Computed values

formula & space group & case & functional & distance from C to its nearest atom (in the bulk) [Å] & Löwdin charge of C (in the bulk) [e] \\
\hline
Zr & P63/mmc, no. 194 & C interstitial at a prismatic ⟨a⟩ edge dislocation, Burgers vector b = 1/3⟨11-20⟩, dislocation line ∥ [0001], glide plane (1-100), defect spacing along the line 10.2 Å & GGA-PBEsol & 2.25 & -0.68 \\